Calculated properties

## wurtzite zinc oxide in P63mc, #186, P_Zn defect, q = +3, defect density 1×10²⁰ cm⁻³, without phonon-carrier scattering
r²SCAN + T-matrix and Boltzmann transport results
remark: this method missed its lab check on dopants that give free carriers; the defect's scattering is probably a little low; the longest shear waves are probably too slow
mean phonon-defect scattering rate at 0.5 THz (force-constant perturbation only): 0.077 ns⁻¹
mean phonon-defect scattering rate at 1 THz (force-constant perturbation only): 1.1 ns⁻¹

## 3C-silicon carbide, Pt_Si defect, q = +2, defect density 1×10²⁰ cm⁻³, without phonon-carrier scattering
HSE06 (partly with r²SCAN force constants) + T-matrix and Boltzmann transport results
remark: the same calculation in r2SCAN missed its lab check on dopants that give free carriers; the defect's scattering is probably a little low; from a small supercell, whose images affect the defect strongly
mean phonon-defect scattering rate at 2 THz (force-constant perturbation only): 0.064 ns⁻¹
mean phonon-defect scattering rate at 3 THz (force-constant perturbation only): 0.35 ns⁻¹
mean phonon-defect scattering rate at 4 THz (force-constant perturbation only): 1.2 ns⁻¹
mean phonon-defect scattering rate at 6 THz (force-constant perturbation only): 9.6 ns⁻¹
mean phonon-defect scattering rate at 8 THz (force-constant perturbation only): 110 ns⁻¹
mean phonon-defect scattering rate at 12 THz (force-constant perturbation only): 58 ns⁻¹

## α-Ga2O3 in R-3c, In on Ga's site, neutral, 1e20 defects/cm³
PBEsol (partly with r²SCAN force constants) + T-matrix and Boltzmann transport results
remark: the same calculation in r2SCAN missed its lab check
mean phonon-defect scattering rate at 1.5 THz (force-constant perturbation only): 0.15 ns⁻¹
mean phonon-defect scattering rate at 2 THz (force-constant perturbation only): 0.52 ns⁻¹
mean phonon-defect scattering rate at 3 THz (force-constant perturbation only): 4.1 ns⁻¹
mean phonon-defect scattering rate at 4 THz (force-constant perturbation only): 18 ns⁻¹
mean phonon-defect scattering rate at 6 THz (force-constant perturbation only): 8.6 ns⁻¹
mean phonon-defect scattering rate at 8 THz (force-constant perturbation only): 37 ns⁻¹